Calculations on a Ga dopant on an In site in tetragonal In2LaMg6 [P4/mmm, No. 123] (1 of 8 replaced) with rMS-RPBEl yield a density of electronic states g(E) within roughly 0.4 eV on either side of the Fermi level of 0.404 states/eV per atom. With HSE06, we obtain for a neutral As-site vacancy (site 2 of 7) in triclinic GaIn7PAs7 [P1, No. 1] (cell size N_atoms = 32) (remark: doubtful) a total spin magnetic moment of the cell of 0.500 μB and a largest local magnetic moment (spin contribution) of 0.070 μB. With BEEF-vdW, we obtain for a neutral Zn-on-Pt antisite defect in hexagonal ZnPtBa [P6_3/mmc, No. 194] (cell size N_atoms = 36) a density of electronic states g(E) within roughly 0.4 eV on either side of the Fermi level of 0.476 states/eV per atom. With r2SCAN+D3(BJ), we obtain for YInSe2S [Cm] an average volume per atom of 27.5 A^3/atom. With MS-PBEl, we obtain for a Na dopant on a Pt site (site 1 of 2) in Ni3Ti-type Pt3Ti (2.78% Na-doped) (remark: doubtful: the average over energy may be far from the value at the Fermi level itself, and can even change the other way) a density of electronic states g(E) within roughly 0.4 eV on either side of the Fermi level of 0.484 states/eV per atom. With r2SCAN+rVV10, we obtain for tetragonal In4AuNi [P4/mmm, No. 123] a calculated VBM–CBM gap of 0.00 eV. With PBEsol, we obtain for hexagonal SnZr4C2As [P-6m2, No. 187] a density of electronic states g(E) within roughly 0.4 eV on either side of the Fermi level of 0.381 states/eV per atom. With PBEsol, we obtain for the (10-10) surface of Sc3GaO [P63/mmc] (5.3 Å film) a surface energy γ of 1.37 J m⁻².